HfTiMn2Cu8Ga4 (space group I4/mmm) / GGA-PBEsol / density of states within about 0.4 eV of the Fermi level 0.364 states/eV per atom / spin polarisation near the Fermi level 6.86 % / largest spin moment on one atom 3.500 μB / energy of mixing from TiMnCu4Ga2 and HfMnCu4Ga2 in the P4/mmm structure 1.886 meV/atom